Formula	Space group	System	Method	Result	experiment
cesium potassium rhodium oxide CsK2RhO2	I4/mmm, No. 139	-	PBEsol+SOC	largest spin moment on one atom 1.298 μB; largest orbital moment on one atom, in size 0.023 μB	-
lanthanum iron oxide LaFeO3	Imma, No. 74	+0.8% isotropic strain within the (001) plane	HSE06	largest spin moment on one atom 4.190 μB; energy relative to the unstrained cell 1.418 meV/atom; mean in-plane stress, positive in tension 2.295 GPa	unstrained LaFeO3 (orthorhombic perovskite, Pnma): ordered moment 4.4 μB (for Fe, neutron diffraction)
magnesium vanadium fluoride MgVF6	I4/mmm, No. 139	-	MVS	largest spin moment on one atom 1.000 μB	-
magnesium vanadium oxide MgVO3	Cmcm, No. 63	-	HSE06	largest spin moment on one atom 0.715 μB; median energy of the optical transitions 9.870 eV	-